First-principles data

Calculations on GdCrTeO₆ (P3̄1c) with PBE+U yield a formation energy of -2.52 eV per atom. With MACE-MPA-0 (machine-learned potential), we obtain for NiPtAu₂ (P6̄m2) a formation energy of 0.12 eV per atom. With r2SCAN, we obtain for MnNbSi₂ (P2₁) (remark: doubtful: it includes the strain energy of another functional's geometry) a formation energy of -0.28 eV per atom. Calculations on ordered GeZr₀.₅Ti₀.₅O₃ (I4mm) with PBE (remark: doubtful: it includes the strain energy of another functional's geometry) yield a formation energy of -2.19 eV per atom. Calculations on Mg₂TlAl (F4̄3m) with PET-MAD-S 1.6 (machine-learned potential) yield a formation energy of 0.16 eV per atom. Calculations on La2ZnZrO6 (Fm-3m) with PBEsol yield a formation energy of -2.91 eV per atom. With PBEsol, we obtain for InGa₄P₂Bi₃ (R3m) a formation energy of -0.02 eV per atom. Calculations on ordered HgGaSe₁.₅Te₀.₅ (P3m1) with LDA yield a formation energy of -0.21 eV per atom. With PBEsol, we obtain for VNi₃N (Pm3̄m) (remark: doubtful: it includes the strain energy of another functional's geometry) a formation energy of 0.07 eV per atom. With PBE, we obtain for Al2PAs (R3m) a formation energy of -0.55 eV per atom. With MS2, we obtain for TaRuCu2 (P4/mmm) a formation energy of -0.04 eV per atom. With MACE-MPA-0 (machine-learned potential), we obtain for NiAgIn2 (P2/m) a formation energy of -0.06 eV per atom. Calculations on ordered GaAs₀.₂₅Sb₀.₇₅ (Amm2) (Amm2 order with 42% unlike pairs) with r2SCAN yield a formation energy of -0.26 eV per atom. With revPBE, we obtain for a sheet of Re2Se3S (remark: doubtful: it includes the strain energy of another functional's geometry) a formation energy of -0.21 eV per atom. Calculations on CsBiF4 (R-3m) with PBEsol yield a formation energy of -2.55 eV per atom. Calculations on Cu₂NI (C2) with PBEsol (remark: doubtful) yield a formation energy of 0.28 eV per atom. Calculations on BaSrHf2O6 (P4/mmm) with LDA yield a formation energy of -3.78 eV per atom. With PBEsol, we obtain for Mn₂NBr (R3̄m) (remark: not the ground state; doubtful: it includes the strain energy of another functional's geometry) a formation energy of -0.06 eV per atom. Calculations on TiNbCN (P3m1) with PBE yield a formation energy of -0.75 eV per atom. With MACE-MPA-0 (machine-learned potential), we obtain for ordered CuMgAs₀.₂₅P₀.₇₅ (P4̄3m) a formation energy of -0.34 eV per atom. Calculations on Cr5Pd15C (P4/mmm) with PBE yield a formation energy of 0.01 eV per atom. With PBEsol, we obtain for SnPtS₄ (P3̄m1) (remark: doubtful: it includes the strain energy of another functional's geometry) a formation energy of -0.41 eV per atom. With MACE-MPA-0 (machine-learned potential), we obtain for In2PAs (R3m) a formation energy of -0.23 eV per atom. With revPBE, we obtain for PdNi₅ (P6̄m2) (remark: doubtful: it includes the strain energy of another functional's geometry) a formation energy of 0.07 eV per atom.